DFT results

otherwise hydrogen-covered silicon (110) face, band of the Si-H stretch of SiH bonded to Ge (one mode per cell) at the reacting site after the step SiH3* → SiH* + H2(g) (at two bonded surface atoms (Ge-SiH3 and Ge-H)), 1.3 nm² surface cell by r2SCAN+rVV10 (remark: the product may have lower forms) => harmonic frequency ω 2020 1/cm, Morse-estimated fundamental ν01 1942 1/cm, ω_harm (D in place of H) 1453 1/cm
α-quartz silicon dioxide, C–F defect pair (C_{Si}–F_{O}), charge 0, C1 symmetry, local vibrational mode: the 3rd highest of 4, in a phonon gap by RPBE at r2SCAN's lattice (remark: its lab check passed, but had no case like this; may lie within the host's longitudinal optical band) => harmonic frequency ω 880 1/cm
β-Si₃N₄(0001) with surface densities of 6.0 nm⁻² for NH₂ and 6.0 nm⁻² for NH, band of the symmetric N-H stretch of weakly hydrogen-bonded NH2 bonded to Si (2 modes per cell) at the reacting site before the step N-H* + SiMe2(NMe2)2 → N-SiMe2(NMe2)* + HNMe2, 1.5 nm² surface cell by rev-vdW-DF2 (remark: such values missed their lab check in r2SCAN+rVV10) => intensity-weighted band center in the harmonic approximation 3391 1/cm
monoclinic HfO2 (P21/c), C on O's site next to W on Hf's site, charge 0, at a 3-fold site of O, C1 symmetry, local vibrational mode: the only one, mainly a stretch of W-C by r²SCAN (remark: its lab check passed, but had no case like this) => harmonic frequency ω 1120 1/cm, ω_harm (¹²C → ¹³C at the defect's C) 1079 1/cm